First-principles data

1. sodium lithium aluminum selenide (NaLiAl2Se4) (I-4, tetragonal): DFT-HSE06 calculated energy gap 3.9 eV
2. InSbS (C2/m, monoclinic), two-dimensional crystal, 1 ML: HSEsol calculated energy gap 2.4 eV
3. titanium tin sulfide (TiSn3S8) (P2/m, monoclinic): N12-SX calculated energy gap 1.2 eV
4. (010) manganese tetraboride surface (Pnnm, orthorhombic), thickness t = 10.7 Å: DFT-HSE06 calculated energy gap 0.0 eV
5. Ti-Ga compound Ti3Ga (Pm-3m, cubic), (111)-oriented surface, thickness t = 9.2 Å: DFT-r2SCAN calculated energy gap 0.0 eV
6. Rb2MgHF3 (Immm, orthorhombic): HISS+SOC calculated energy gap 6.6 eV
7. strontium silver telluride (SrAg2Te2) (I4/mmm, tetragonal): AM05 calculated energy gap 0.5 eV
8. niobium ruthenium germanide (NbRu3Ge2) (P4/mmm, tetragonal), (101)-oriented surface, thickness t = 5.7 Å: DFT-HSE06 calculated energy gap 0.0 eV
9. magnesium beryllium lead phosphide (MgBePb2P4) (I-4, tetragonal): DFT (LDA) calculated energy gap 0.3 eV
10. La-Au-Al compound La2Au6Al (P-3m1, trigonal), (11-20)-oriented surface, thickness t = 6.3 Å: DFT-PBEsol calculated energy gap 0.0 eV
11. niobium vanadium boride (Nb2VB6) (R-3m, rhombohedral): DFT (LDA) calculated energy gap 0.0 eV
12. Mg-Ga compound MgGa2 (P63/mmc, hexagonal): DFT-r2SCAN calculated energy gap 0.0 eV